First-principles data

At the hybrid DFT (HSE06) level, a neutral Sr vacancy (VSr) in NiSr2PoO6 (space group C2/m, No. 12) (30 atoms/cell) shows a theoretical ε(lowest unoccupied) − ε(highest occupied) of 0.000 eV.
At the DFT (r2SCAN) level, the neutral Cl self-interstitial (Cl(i)) in CuRbCl3 (space group C2/c, No. 15) (40 atoms/cell) (remark: doubtful) shows a theoretical ε(lowest unoccupied) − ε(highest occupied) of 0.591 eV.
According to optB88-vdW, a Bi-for-Se substitution (BiSe) in tetradymite-type Sb2SeTe2 (site fraction 1/7) has a theoretical ε(lowest unoccupied) − ε(highest occupied) of 0.000 eV.
At the hybrid DFT (HSE06) level, a neutral Ca-on-Sb antisite in CaSb (space group P63/mmc) (32-atom cell) shows a theoretical ε(lowest unoccupied) − ε(highest occupied) of 0.000 eV.
At the r2SCANh level, the neutral Se self-interstitial (Se(i)) in ordered Hf0.5Ti0.5Se2 (space group Imma, No. 74) (24 atoms/cell) (remark: doubtful: the moment doesn't fit the electron count, so bands are partly filled on this k-mesh) shows a theoretical ε(lowest unoccupied) − ε(highest occupied) of 0.000 eV, a total magnetic moment per cell of 1 μB and a largest single-site spin moment (m_max) of 0.575 μB.
At the WC level, a Ga-for-Sn substitution (GaSn) in SnGe2Si9 (space group Cm, No. 8) (site fraction 1/4) shows a theoretical ε(lowest unoccupied) − ε(highest occupied) of 0.000 eV.
According to hybrid DFT (HSE06), a Ga-for-Cu substitution (GaCu) in stannite CdCu2SiTe4 (site fraction 1/8) has a theoretical ε(lowest unoccupied) − ε(highest occupied) of 0.000 eV and a largest single-site spin moment (m_max) of 0.000 μB.
At the DFT (LDA) level, a neutral W vacancy (next to 3 S and 3 Te) in W2Mo2S5Te3 (space group P3m1) (48-atom cell) shows a theoretical ε(lowest unoccupied) − ε(highest occupied) of 0.000 eV.
According to DD-r2SCANH, Pb substituting for In in K2NaInBr4 (space group P2/m) (1 in 4) has a theoretical ε(lowest unoccupied) − ε(highest occupied) of 2.853 eV, a total magnetic moment per cell of 1 μB and a largest single-site spin moment (m_max) of 0.441 μB.
At the DFT-PBEsol level, a neutral I vacancy (VI) in ZnCu2I4 (space group I-42m, No. 121) (35 atoms/cell) shows a theoretical ε(lowest unoccupied) − ε(highest occupied) of 0.391 eV.
According to CAM-B3LYP, a neutral O interstitial in RbFeGaF6 (space group P312) (27-atom cell) has a theoretical ε(lowest unoccupied) − ε(highest occupied) of 2.450 eV, a total magnetic moment per cell of 14 μB and a largest single-site spin moment (m_max) of 4.279 μB.
At the rMS-RPBEl level, Zn substituting for Ga (site 3 of 4) in Ga4AlP2Sb3 (space group R3m) (1 in 16) shows a theoretical ε(lowest unoccupied) − ε(highest occupied) of 0.000 eV.
At the hybrid DFT (HSE06) level, a neutral In vacancy (VIn) (4-fold site) in ordered Cd0.5Zn0.5In2O4 (space group R3m, No. 160) (28 atoms/cell) shows a theoretical ε(lowest unoccupied) − ε(highest occupied) of 0.000 eV, a total magnetic moment per cell of 3 μB and a largest single-site spin moment (m_max) of 0.612 μB.
According to WC, a neutral P vacancy (next to 1 B) in Ga2BP3 (space group P3m1) (24-atom cell) has a theoretical ε(lowest unoccupied) − ε(highest occupied) of 0.000 eV.
At the DFT (LDA) level, a Fe-for-In substitution (FeIn) in corundum-type In2S3 (site fraction 1/16) shows a theoretical ε(lowest unoccupied) − ε(highest occupied) of 0.094 eV.
According to r2SCAN+D3(BJ), an In-for-Hg substitution (InHg) (site 4 of 4) in Zn3Hg4Te7 (space group Cm, No. 8) (site fraction 1/12) has a theoretical ε(lowest unoccupied) − ε(highest occupied) of 0.000 eV.
At the hybrid DFT (HSE06) level, Br substituting for Cl (site 1 of 3) in WCl4 (space group C2/m) (1 in 24) shows a theoretical ε(lowest unoccupied) − ε(highest occupied) of 1.068 eV.
According to DFT (r2SCAN), a neutral Ge vacancy (VGe) (next to 1 Si and 3 Sn) in Si3Ge2Sn (space group Pm, No. 6) (24 atoms/cell) has a theoretical ε(lowest unoccupied) − ε(highest occupied) of 0.000 eV.
At the hybrid DFT (HSE06) level, SnIn6P4As2Sb (space group C2, No. 5) (mid pair) shows a theoretical ε(lowest unoccupied) − ε(highest occupied) of 0.000 eV.
At the PBEsol+D3 level, a Hg-for-Cu substitution (HgCu) in chalcopyrite InCuSe2 (space group I-42d, No. 122) (site fraction 1/8) shows a theoretical ε(lowest unoccupied) − ε(highest occupied) of 0.000 eV.
According to DFT-PBEsol, the neutral P self-interstitial (P(i)) in PdRb2P2 (space group Cmcm, No. 63) (30 atoms/cell) has a theoretical ε(lowest unoccupied) − ε(highest occupied) of 0.159 eV.
According to r2SCAN+rVV10, a P-for-Se substitution (PSe) (site 1 of 4) in GeSb4Se7 (space group P-3m1, No. 164) (site fraction 1/21) has a theoretical ε(lowest unoccupied) − ε(highest occupied) of 0.000 eV.
At the hybrid DFT (HSE06) level, a Bi-for-Te substitution (BiTe) (site 1 of 3) in a sheet of ordered W0.5Mo0.5Se0.5Te1.5 (site fraction 1/18) shows a theoretical ε(lowest unoccupied) − ε(highest occupied) of 0.000 eV.
According to r2SCAN+D3(BJ)-ATM, SnHgAg2Te4 (space group I-42m, No. 121) has a theoretical ε(lowest unoccupied) − ε(highest occupied) of 0.000 eV.